Relaxed structures from a DFT study of interstitial H in a stack of amorphous HfO2 between TiN(001) electrodes

They can include metastable forms and reference structures, such as a clean host or a free molecule. Learned potentials proposed many of the starting structures, and made any amorphous part.

A periodic cell (HHf53N65O106Ti65), relaxed in HSE06:
290
Lattice="10.79 0 0 0 10.79 0 -0.3902 -0.1193 27.2244" pbc="T T T"
Ti 4.074 3.246 0.005
N 10.284 4.469 0.014
N 5.308 7.797 0.022
N 9.398 8.667 0.01
N 0.32 0.319 0.079
Ti 2.379 0.721 0.059
N 4.473 1.161 0.099
Ti 6.545 1.692 0.078
N 8.61 2 0.099
Ti 10.685 2.278 0.126
Ti 8.126 4.097 0.083
Ti 1.645 4.909 0.091
Ti 5.65 5.723 0.062
N 7.776 6.166 0.095
Ti 9.869 6.605 0.079
N 1.137 6.946 0.063
Ti 3.219 7.357 0.069
Ti 7.345 8.122 0.086
Ti 0.692 9.086 0.126
Ti 4.895 9.896 0.097
Ti 9.062 10.762 0.137
Ti 2.837 9.451 2.041
N 2.39 0.748 2.135
N 10.695 2.413 2.122
Ti 1.982 2.817 2.107
N 4.048 3.249 2.093
Ti 6.133 3.608 2.078
N 8.196 4.076 2.125
Ti 10.278 4.522 2.094
N 1.568 4.885 2.117
Ti 3.603 5.354 2.071
N 5.711 5.731 2.106
N 3.225 7.379 2.125
N 7.368 8.224 2.124
Ti 9.454 8.586 2.06
Ti 6.894 10.361 2.058
N 9.039 10.722 2.149
Ti 0.326 0.348 2.192
Ti 4.479 1.126 2.152
N 6.545 1.591 2.155
Ti 8.634 2.037 2.174
Ti 7.812 6.121 2.185
N 9.86 6.561 2.157
Ti 1.133 6.935 2.166
Ti 5.315 7.836 2.169
N 0.746 9.046 2.163
N 4.869 9.874 2.155
N 4.468 1.168 4.232
N 8.62 1.991 4.234
Ti 10.703 2.37 4.172
N 1.99 2.823 4.226
Ti 4.065 3.286 4.19
N 6.129 3.656 4.213
Ti 8.182 4.069 4.207
N 10.284 4.488 4.215
Ti 1.621 4.882 4.171
N 3.634 5.314 4.217
Ti 5.659 5.752 4.215
N 7.794 6.157 4.231
N 1.157 6.983 4.221
Ti 3.239 7.393 4.222
N 5.31 7.808 4.204
N 9.455 8.637 4.242
Ti 0.737 9.109 4.21
N 2.819 9.472 4.231
Ti 4.877 9.833 4.245
N 6.959 10.294 4.227
N 0.333 0.341 4.261
Ti 2.386 0.742 4.28
Ti 6.558 1.537 4.284
Ti 9.883 6.6 4.29
Ti 7.373 8.261 4.259
Ti 9.063 10.696 4.286
Ti 0.305 0.355 6.336
N 2.386 0.785 6.339
N 6.56 1.588 6.322
Ti 8.588 2.04 6.298
Ti 1.98 2.816 6.321
N 4.055 3.238 6.298
Ti 6.116 3.626 6.305
N 8.213 4.068 6.329
Ti 10.326 4.531 6.308
N 1.572 4.901 6.34
N 5.73 5.734 6.293
Ti 7.85 6.116 6.297
N 9.88 6.55 6.347
Ti 1.102 6.974 6.266
N 3.237 7.39 6.297
Ti 5.351 7.826 6.252
N 7.411 8.221 6.342
N 0.736 9.067 6.325
N 4.901 9.892 6.337
Ti 4.487 1.215 6.354
N 10.692 2.416 6.358
Ti 3.638 5.254 6.383
Ti 9.497 8.584 6.388
Ti 2.798 9.512 6.421
Ti 6.976 10.322 6.384
N 9.038 10.717 6.369
Ti 3.263 7.367 8.228
Ti 6.593 1.536 8.346
N 6.138 3.656 8.33
Ti 5.729 5.78 8.33
Ti 2.314 0.798 8.368
N 8.596 1.989 8.44
N 1.96 2.86 8.4
Ti 4.068 3.368 8.364
Ti 8.207 4.002 8.381
N 10.299 4.487 8.391
Ti 9.953 6.538 8.39
N 1.176 6.999 8.37
N 5.326 7.824 8.375
Ti 7.366 8.264 8.37
Ti 0.781 9.02 8.375
Ti 4.921 9.794 8.364
Ti 9.079 10.733 8.426
N 0.339 0.365 8.507
N 4.446 1.205 8.5
Ti 10.658 2.492 8.512
Ti 1.554 4.897 8.464
N 3.654 5.38 8.507
N 7.818 6.133 8.464
N 9.511 8.64 8.533
N 2.852 9.439 8.512
N 6.963 10.256 8.555
O 10.373 2.33 10.431
O 8.197 4.071 10.365
O 5.771 5.798 10.372
O 7.634 8.158 10.443
O 6.531 1.372 10.481
O 4.085 3.385 10.525
O 1.715 5.217 10.538
O 9.807 6.524 10.517
O 0.784 9.278 10.453
O 2.46 0.622 10.566
Hf 2.868 9.297 10.621
O 4.825 10.096 10.586
O 9.02 10.67 10.589
Hf 4.454 1.459 10.651
Hf 3.812 5.383 10.695
Hf 7.731 5.999 10.677
O 3.45 7.427 11.143
Hf 9.732 8.55 11.082
Hf 0.338 0.653 11.176
Hf 6.836 9.941 11.201
Hf 8.288 2.238 11.258
Hf 0.646 5.601 12.164
O -0.146 7.474 12.611
O 5.738 8.612 12.562
O 8.398 9.096 12.602
O 9.627 1.592 12.722
O 4.215 1.679 12.748
O 7.305 3.22 12.67
O 7.766 6.249 12.742
O -0.05 10.006 12.683
O 7.082 0.451 12.759
O 1.328 1.446 12.758
O 4.238 5.423 12.77
O 2.636 9.351 12.779
O 10.104 4.33 12.889
O 1.912 4.035 13.06
Hf 4.035 7.521 13.263
O 1.893 6.629 13.575
Hf 3.796 3.639 13.694
Hf 2.806 0.508 13.755
Hf 7.209 7.928 13.839
Hf 9.095 -0.033 13.875
Hf 8.087 4.525 13.88
Hf 0.95 8.589 13.911
Hf 0.401 2.893 14.02
Hf 6.127 0.798 14.57
O 5.481 7.132 14.598
O 4.451 10.352 14.649
O 7.424 9.789 14.833
O 2.433 2.229 14.861
H 9.212 5.948 14.909
O 7.957 1.431 15
O 5.011 2.416 15.101
O 3.019 7.944 15.143
O 10.181 9.317 15.058
O 6.676 4.874 15.165
O 1.856 10.186 15.19
O -0.186 1.25 15.278
O 9.295 3.621 15.271
O 0.802 4.556 15.47
O 3.564 4.564 15.498
Hf 2.17 6.048 15.658
O 7.736 7.594 15.823
O 0.435 6.975 16.278
Hf 6.266 6.327 16.446
Hf 3.866 9.494 16.444
Hf 9.979 5.241 16.532
Hf 9.024 2.09 16.596
Hf 3.575 2.623 16.608
Hf 0.365 10.391 16.589
O 6.025 10.654 16.68
Hf 7.7 9.431 16.894
O 9.166 0.097 17.016
O 4.889 7.851 17.099
O 3.38 0.69 17.172
O 7.376 2.376 17.594
O 7.777 5.279 17.639
O 10.239 3.452 17.653
O 2.394 6.327 17.728
O 2.005 9.235 17.683
O 5.12 5.292 17.941
O 0.949 0.958 18.017
O 4.971 2.582 18.03
O 2.373 3.53 18.023
O 10.198 9.002 18.038
O 7.16 7.789 18.197
Hf 0.834 7.542 18.377
O 10.127 6.175 18.454
Hf 5.888 0.809 18.639
Hf 6.493 3.842 18.643
O 4.47 9.803 18.561
O 7.522 10.396 18.804
Hf 2.626 -0.004 19.046
Hf 3.361 5.114 19.034
Hf 0.693 2.726 19.104
Hf 5.344 7.988 19.156
Hf 8.325 6.462 19.429
O 9.678 1.491 19.611
Hf 9.49 10.232 19.58
O 6.823 2.091 20.005
O 7.802 4.445 20.113
O 3.851 6.896 20.107
O 4.448 0.96 20.211
O 6.428 6.516 20.25
O 0.667 10.081 20.16
O 4.754 4.133 20.302
O 8.656 8.46 20.276
O 1.963 1.564 20.386
O 1.204 6.981 20.352
O 2.13 4.272 20.485
O 10.418 3.655 20.588
O 5.938 9.239 20.672
Hf 8.557 2.694 20.792
O 3.018 9.586 20.782
O 9.379 6.202 21.239
Hf 3.428 2.804 21.523
Hf 0.44 5.284 21.496
Hf 5.65 5.372 21.756
Hf 2.72 7.596 21.799
Hf 4.686 10.389 21.81
O 9.015 10.627 21.806
Hf 1.487 -0.043 21.86
Hf 7.629 9.047 21.899
O 3.276 0.918 22.557
O 8.423 2.369 22.735
O 4.909 3.513 22.782
O 1.671 6.184 22.848
O 4.114 6.179 22.77
O 6.613 7.245 22.765
O 4.201 8.661 22.841
O 2.204 3.498 23.009
O 7.058 4.767 23.006
O 1.657 9.092 22.955
O 6.391 10.364 22.989
O 0.516 1.184 23.078
Hf 8.533 6.162 23.069
O 8.974 8.174 23.133
O 10.068 4.783 23.151
Hf 9.404 0.997 23.588
Hf 2.933 5.223 24.347
Hf 5.149 7.565 24.34
Hf 5.915 3.61 24.64
Hf 1.688 2.386 24.699
O 5.115 5.566 25.043
O 3.049 7.253 25.046
Hf 2.311 9.272 24.986
O 8.544 10.522 24.965
O 6.111 1.633 25.109
O 10.331 2.309 25.09
Hf 9.836 4.326 25.139
O 9.247 6.386 25.081
Hf 9.194 8.465 25.134
Hf 6.378 10.46 25.098
O 2.119 0.511 25.208
O 3.588 3.313 25.159
O 1.174 4.55 25.197
O 6.922 8.302 25.187
O 4.526 9.549 25.177
O 7.844 3.92 25.277
O 0.325 8.952 25.26
N 1.601 2.643 27.102
N 5.715 3.581 27.078
N 3.229 5.198 27.177
N 2.422 9.316 27.15
N 6.565 10.227 27.212
